Within ωB97X-D3(BJ), the reactant-side complex (gas-phase protolysis, Nb(CH3)3Cl2 + CH3OH → Nb(CH3O)(CH3)2Cl2 + CH4) (spin multiplicity 1) is found to have an entropy at 298 K and 1 bar relative to the separated reactants of -157.8 J/(mol K) and a total Hirshfeld charge on the first reactant's atoms of -0.15 e. Au on Si's site next to N on Si's site in diamond cubic Si (Fd-3m) (in its lowest form at each charge) was studied in r2SCAN meta-GGA (remark: the spin is unsure), where its relaxation volume (charge 0) equals -17.8 Å³, its slope of the formation energy with tensile biaxial strain in the (001) plane (charge 0) equals 136 meV/%, its slope of the formation energy with tensile strain under uniaxial stress along [110] (charge 0, minimum over orientations) equals 15 meV/% and its slope of the formation energy with tensile strain under uniaxial stress along [110] (charge 0, maximum over orientations) equals 113 meV/%. amorphous InGaZnO4 containing an O_i defect (where the defect of charge 0 is a peroxide species, first O coordinated to Ga at 1.88 Å and Zn at 2.07 Å, second to Zn at 2.00 and 2.22 Å) was studied in DD-PBE0 (remark: a learned potential made the glass; not checked against measurements, and a related check on crystals missed; a single hole may be bound too weakly; one site in one model; includes a lasting rearrangement of the glass; a lower form of another sort isn't counted), where its transition level below conduction band (0/-1) equals 1.24 eV. An ordered alloy formed by replacing 1 out of every 8 Ga atoms with Ge in GaAs (F-43m) (Ga7GeAs8 (F-43m), uncharged cell, pure shear stress on (111) along [11-2], other stresses zero) was studied in RPBE (remark: not checked against measurements; another distortion may set in much earlier; earlier instabilities weren't tested), where its ideal shear strength (first peak of the true stress) equals 4.55 GPa, its engineering shear strain at the peak stress equals 38.5 % and its change in the ideal shear strength from the pure host's equals -14.2 %. Within DFT-LDA, perovskite CaTiO3 with 4 K for Ca and 4 Ta for Ti in 8 formula units (one quasi-random cell, stress-free, space group P1, pseudocubic axes a ≤ b ≤ c) (remark: not checked against measurements) is found to have a lattice constant a of 3.863 Å, a lattice constant b of 3.869 Å, a lattice constant c of 3.874 Å and a volume per formula unit of 57.90 Å³. The etch step (*Ge)(*GeH)2Ge(OH) + H2O(g) + NH3(g) → (*Ge)(*GeH)Ge(OH)2 + *GeH2 + NH3(g) (H2O breaking the Ge-Ge chain bond, with NH3 as the proton's relay) on Ge(110):H (1 H per top Ge) (1.36 nm² surface cell) was studied in HSE06-D3(BJ)//r²SCAN+rVV10 (remark: r2SCAN+rVV10 missed its lab check on barriers), where its activation barrier (from the adsorbed state) equals 2.13 eV, its transition-state energy (relative to the separated reactants) equals 1.30 eV and its reverse barrier (from the adsorbed products) equals 0.48 eV. Within r²SCAN on r²SCAN+rVV10 geometries, a surface Ti atom (bonded to 5 O, and to O of the adsorbate; 1.6 Å below the adsorbate-free surface's top heavy atom; Ti-O 1.85 to 2.04 Å, Ti-adsorbate O 2.01 Å) beside the adsorbed product of the step OH* + MeSO3H → O3SMe* + H2O on hydroxylated anatase TiO2(001) surface (4.7 terminal OH/nm²) (adsorbed at a surface density of 0.78 × 10¹⁴ per cm²) (remark: the real surface's full reconstruction is left out; the product may have lower forms) is found to have a Bader charge of Ti (ground state) of 2.35 e and a Bader charge of Ti (with the core hole, counting its charge) of 2.15 e. Within LAK with a full core hole on r²SCAN geometries, an O atom (of a hydroxyl; neighbours In at 2.09 Å (which has 6 O), Ga at 2.15 Å (5 O), In at 2.29 Å (6 O); H at 0.978 Å; 0.98 Å from the defect) at interstitial H (charge +1; as a hydroxyl; nearest metals Ga at 2.5 Å, In at 2.6 Å, Ga at 2.7 Å, In at 2.9 Å and Ga at 2.9 Å) in amorphous In-Ga-Zn oxide (In:Ga:Zn = 2:3:1) (remark: such values missed their lab check; a learned potential made the glass) is found to have a shift of the onset of the O K-edge absorption (relative to the same atom without the defect) of 1.63 eV and a shift of the centroid of the O K-edge absorption (relative to the same atom without the defect) of 1.14 eV. N_{i} in orthorhombic Sb2S3 was studied in DD-RSH-CAM (remark: a lower state may be missing; an unsure finite-size correction; a charge may not be stable; this method missed its lab check), where its transition level above valence band (+5/+4) equals 0.30 eV and its transition level below conduction band (+5/+4) equals 1.51 eV. Within HSE06 hybrid DFT, Sc_{Al}–V_{Al} in AlN (overall spin moment 2 μB when the defect charge is -1, 1 μB when it is -2) (remark: the carrier changes its orbital on the way; from an extrapolated curve; such barriers missed their lab check, and real ones can be far lower) is found to have a classical capture barrier from the configuration-coordinate curves (hole capture at charge -2) of 1.38 eV. Within r2SCAN meta-GGA, Be-substituted GaP (F-43m, Ga-site dopant fraction 6.25%, dopant concentration 1.5×10²¹ cm⁻³) (periodically doped with neutral impurities, r2SCAN cell parameters from before doping) (remark: the same calculation in HSE06 missed its lab check) is found to have a change from spin-orbit coupling in the optical effective mass (undoped host with as many holes in rigid bands) of 3 %. An F atom (in C5HF6O2; bonded to C, and to Ga of the surface) of reacted hexafluoroacetylacetone (enol) (split into C5HF6O2 (on Ga and N) and H (on N)) on clean GaN(10-10) surface (adsorbed at a surface density of 1.01 × 10¹⁴ per cm²) was studied in PBEsol ΔSCF on r²SCAN+rVV10 geometries (remark: not checked against measurements; other products may be lower), where its core-level F 1s binding-energy shift (relative to F bonded to C in gaseous Hhfac, a mean over 3 such atoms) equals -2.01 eV. The band of the antisymmetric deformation of CH3 bonded to C (mixed with the bend of CH bonded to two C and Ru; 3 modes per cell) at the reacting site before the step O-H* + O-Ru(EtCp)* → (O)2Ru* + EtCpH (earlier: Ru(EtCp)(dmpd) binds at O-H and loses dmpd as Hdmpd; dmpd = 2,4-dimethylpentadienyl) on amorphous SiO2 with 4.1 OH per nm² (1.5 nm² cell) was studied in DFT (PBEsol) (remark: such values missed their lab check in r2SCAN+rVV10; one small patch, and a learned potential made the glass), where its harmonic wavenumber (intensity-weighted mean) equals 1439 cm-1. A Zn atom (bonded to 4 O; 3.43 Å from the defect) at an O vacancy holding two H (charge 0; as two H on metals; the missing O was bonded to 2 In, 1 Ga and 1 Zn; nearest metals Zn at 2.1 Å, Ga at 2.1 Å, In at 2.2 Å, In at 2.3 Å and In at 3.4 Å) in non-crystalline In–Ga–Zn oxide with [In]:[Ga]:[Zn] = 5:1:3 was studied in LAK on r²SCAN geometries (remark: such values missed their lab check; a learned potential made the glass), where its quadrupole coupling C_Q of ⁶⁷Zn equals -28.0 MHz. Within harmonic transition-state theory on r²SCAN+rVV10//rev-vdW-DF2, the reaction SiBr(CH3)2* → Si(CH3)2* + Br* on W(110) (remark: the same calculation in rev-vdW-DF2 missed its lab check on barriers) is found to have a log10 of the forward rate constant in s⁻¹ (200 °C) of 11.9, a log10 of the forward rate constant in s⁻¹ (300 °C) of 11.9, a log10 of the forward rate constant in s⁻¹ (400 °C) of 11.9 and a log10 of the backward rate constant in s⁻¹ (300 °C, per site at unit coverages) of -16.7. Within r2SCAN meta-GGA, an additional yttrium atom in an a-C:H matrix with 36 atomic percent hydrogen (Fermi level at the middle of the band gap) (remark: not checked against measurements; the glass is a bond-switching model; the cell was lower at charge 0, which isn't counted; an electronic state is unsure) is found to have a most stable charge state of 1 e. An O atom (bonded to 2 Si at 1.59 to 1.66 Å with an angle of 166°; 2.2 Å from the defect's centre; 4.0 Å into the amorphous SiO2 from the electrode's outer plane) at an O vacancy (2.0 Å into the amorphous SiO2 from the electrode's outer plane) in a stack of metal-insulator-metal stack of amorphous HfO2 and amorphous SiO2 with TiN(001) electrodes (oxygen excess of 1.7 nm⁻²) was studied in r²SCAN ΔSCF (remark: atoms' shifts narrowly missed their lab check; one small model of the interface; the stack has a lower, rebuilt form), where its core-level O 1s binding-energy shift (relative to the same atom without the defect) equals -0.92 eV. heavily doped Ge (Fd-3m) with Be substituting for 1.56% of the host atoms (6.8×10²⁰ cm⁻³) (regularly spaced neutral dopants, constrained to the pristine r2SCAN cell, no SO coupling, CBM assigned to the L point) was studied in TASK on r²SCAN geometries (remark: not checked against measurements), where its shift on doping of the lowest level into which the conduction band edge splits equals 0.017 eV, its spectral weight of the lowest level into which the conduction band edge splits equals 7 %, its shift on doping of the second-lowest level into which the conduction band edge splits equals 0.070 eV, its spectral weight of the second-lowest level into which the conduction band edge splits equals 74 %, its shift on doping of the third-lowest level into which the conduction band edge splits equals 0.299 eV and its spectral weight of the third-lowest level into which the conduction band edge splits equals 15 %. Mg_{In}–H_{i} in InP (charge 0, C3v symmetry, local vibrational mode: the highest of 8, mainly a stretch of P-H) was studied in PBEsol at r²SCAN's lattice (remark: the cell may be too small), where its harmonic wavenumber (64-site cell, one k-point) equals 2370 cm-1. An O atom (bonded to 4 Zn at 1.97 to 2.03 Å) in amorphous indium zinc oxide with an atomic In:Zn ratio of 1:2 (non-defective cell, melt-quench realization 4) was studied in LAK on r²SCAN geometries (remark: such values missed their lab check; a learned potential made the glass), where its quadrupole coupling C_Q of ¹⁷O equals -2.27 MHz. Si_{Ga}–Te_{P} in GaP (charge +1, spin 1/2, about C3v symmetry, nucleus: Si with 3 P at 2.24 Å and 1 Te at 2.87 Å, part of the defect and with the most spin) was studied in HSE06 hybrid DFT (remark: this charge is never the stable one), where its net spin on the atom (in its Voronoi cell) equals 0.411 electrons, its net s spin on the atom (in its PAW sphere) equals 0.027 electrons, its net p spin on the atom (in its PAW sphere) equals 0.135 electrons and its net d spin on the atom (in its PAW sphere) equals 0.007 electrons. Within r²SCAN-D4//ωB97X-D3(BJ), gaseous Ge(NH2)(dmamp) (name: amido(1-dimethylamino-2-methyl-2-propoxo)germanium) (remark: not checked against measurements) is found to have a vertical ionization energy of 7.28 eV and an adiabatic ionization energy of 6.87 eV. Within DD-RSH-CAM, Ta on Al's site in Al8SbAs7 (F-43m) (an ordered alloy, on the 16e site with 4 As neighbours at a mean 2.48 Å) is found to have a distance from the Ta atom to its nearest neighbour, As (charge +2) of 2.49 Å, a displacement of the Ta atom from the lattice site (charge +2) of 0.06 Å, a distance from the Ta atom to its nearest neighbour, As (charge +1) of 2.53 Å, a displacement of the Ta atom from the lattice site (charge +1) of 0.03 Å, a distance from the Ta atom to its nearest neighbour, As (charge 0) of 2.56 Å and a displacement of the Ta atom from the lattice site (charge 0) of 0.01 Å. the gas-phase ligand-exchange reaction CrO2Cl2 + AlH(CH3)2 → CrH(O)2Cl + Al(CH3)2Cl was studied in PBE0-D3(BJ)//ωB97X-D3(BJ) (remark: not checked against measurements; one step's saddle wasn't found in DFT), where its transition-state enthalpy at 298 K (relative to the separated reactants, singlet path, step 1 of 2) equals -20.7 kJ/mol.